DFT results

the surface of amorphous InGaZnO4, initially clean, with HF adsorbed at an areal density of 7.7 nm⁻² (cell area 1.16 nm²) was studied in HSE06//r2SCAN+rVV10 (remark: a rebuilt layer, which a real surface needn't reach; one patch of a glass that a learned potential made), where its ΔE_vac vs. the unmodified surface (referenced to the potential deep in the slab) equals -0.33 eV.
Within HSE06//r2SCAN+rVV10, AlN(10-10), with one NH2 on each top Al and one H on each top N, after adsorbing 1.1 HF per nm² (cell area 0.93 nm²) is found to have a ΔE_vac vs. the unmodified surface (referenced to the potential deep in the slab) of 0.08 eV.
initially bare amorphous HfO2, after replacing 7.5 O per nm² by 2 F each (1.20 nm² cell) was studied in r2SCAN+rVV10 (remark: a rebuilt layer, which a real surface needn't reach; one patch of a glass that a learned potential made; the slab may be too thin), where its ΔE_vac vs. the unmodified surface (referenced to the potential deep in the slab) equals 1.62 eV.
initially bare bixbyite In2O3(111), after replacing 1.7 O per nm² by 2 Br each (1.78 nm² cell) was studied in RPBE//r2SCAN+rVV10, where its ΔE_vac vs. the unmodified surface (referenced to the potential deep in the slab) equals 0.51 eV.
Within HSE06//r2SCAN+rVV10, hydroxylated anatase TiO2 (001) surface, terminal OH density 4.7 nm⁻², following replacement of 0.8 OH nm⁻² by Br (cell area 1.28 nm²) (remark: a rebuilt layer, which a real surface needn't reach) is found to have a ΔE_vac vs. the unmodified surface (referenced to the potential deep in the slab) of 0.31 eV.
reconstructed bare β-Si3N4(0001) after substitution of Cl for N (0.7 N sites per nm², 3 Cl per site) (cell area 1.50 nm²) was studied in RPBE//r2SCAN+rVV10 (remark: a rebuilt layer, which a real surface needn't reach), where its ΔE_vac vs. the unmodified surface (referenced to the potential deep in the slab) equals 0.18 eV.
Cl-substituted, OH-terminated amorphous Al2O3 (rearranged, 1.8 OH nm⁻² replaced) (cell area 1.11 nm²) was studied in rev-vdW-DF2//r2SCAN+rVV10 (remark: a rebuilt layer, which a real surface needn't reach; one patch of a glass that a learned potential made), where its ΔE_vac vs. the unmodified surface (referenced to the potential deep in the slab) equals 1.36 eV.
the clean (110) surface of InP following HF adsorption to a coverage of 8.2 molecules/nm² (cell area 1.47 nm²) was studied in RPBE//r2SCAN+rVV10 (remark: a rebuilt layer, which a real surface needn't reach; r2SCAN+rVV10 missed its lab check on level shifts), where its ΔE_vac vs. the unmodified surface (referenced to the potential deep in the slab) equals 0.33 eV.
Within rev-vdW-DF2//r2SCAN+rVV10, hydroxylated wz-ZnO(0001) with a bridging OH density of 5.6 nm⁻², after 5.5 nm⁻² of the OH were replaced by F (cell area 1.08 nm²) (remark: the polar slab has an unscreened field) is found to have a ΔE_vac vs. the unmodified surface (referenced to the potential deep in the slab) of 2.54 eV.
hydroxylated β-Ga2O3(010) (5.8 terminal and 5.8 bridging OH/nm²) after adsorption of 0.7 HF/nm² (cell area 1.37 nm²) was studied in RPBE//r2SCAN+rVV10, where its ΔE_vac vs. the unmodified surface (referenced to the potential deep in the slab) equals 0.22 eV.
Within RPBE//r2SCAN+rVV10, hydroxylated rutile SnO2(110), with 4.7 terminal OH and 4.7 bridging OH per nm², after replacing 4.7 OH per nm² by Cl (1.29 nm² cell) (remark: sensitive to the slab's thickness) is found to have a ΔE_vac vs. the unmodified surface (referenced to the potential deep in the slab) of 0.82 eV.
Within rev-vdW-DF2//r2SCAN+rVV10, 4H-SiC(0001), with one H on each top Si atom, after replacing 9.2 H per nm² by F (0.98 nm² cell) (remark: a rebuilt layer, which a real surface needn't reach; on the hexagonally stacked one of this polytype's two terraces; r2SCAN+rVV10 missed its lab check on level shifts) is found to have a ΔE_vac vs. the unmodified surface (referenced to the potential deep in the slab) of 1.57 eV.
Within rev-vdW-DF2//r2SCAN+rVV10, originally adsorbate-free Si(100) with buckled dimer rows in p(2×2) order, with 13.5 Cl nm⁻² added by adsorption (cell area 1.18 nm²) (remark: a rebuilt layer, which a real surface needn't reach; r2SCAN+rVV10 missed its lab check on level shifts) is found to have a ΔE_vac vs. the unmodified surface (referenced to the potential deep in the slab) of 0.73 eV.
Si0.5Ge0.5(100)-(2×1) with one H per dimer atom, after substituting I for 3.3 H per nm² (cell area 1.23 nm²) was studied in HSE06//r2SCAN+rVV10 (remark: one random arrangement of the alloy; r2SCAN+rVV10 missed its lab check on level shifts), where its ΔE_vac vs. the unmodified surface (referenced to the potential deep in the slab) equals 0.84 eV.
hydroxylated m-ZrO2(-111) (4.5 bridging OH nm⁻²) after exchange of 3.0 OH nm⁻² for Cl (cell area 1.33 nm²) was studied in r2SCAN+rVV10, where its ΔE_vac vs. the unmodified surface (referenced to the potential deep in the slab) equals 1.06 eV.
Cl-adsorbed GaAs(110) (θ = 17.7 Cl/nm², initially adsorbate-free surface) (cell area 1.35 nm²) was studied in r2SCAN+rVV10 (remark: a rebuilt layer, which a real surface needn't reach; this method missed its lab check on level shifts), where its ΔE_vac vs. the unmodified surface (referenced to the potential deep in the slab) equals 1.26 eV.
α-quartz SiO2(0001) with 9.7 geminal silanols per nm², after replacing 0.7 OH per nm² by Cl (cell area 1.44 nm²) was studied in r2SCAN+rVV10, where its ΔE_vac vs. the unmodified surface (referenced to the potential deep in the slab) equals -0.01 eV.